Computed values

Formula, Space group, System, Method, Remark, Formation energy [eV]
KNa2SbCl6, R3, "neutral K interstitial, 30-atom cell, from the pure elements", MS0, doubtful: it includes the strain energy of another functional's geometry, -0.54